Computed values

Hf3ZrC4 (P4/mmm) | HISS | mean density of states in a window of roughly ±0.4 eV centred on E$_{F}$ 0.085 states/eV per atom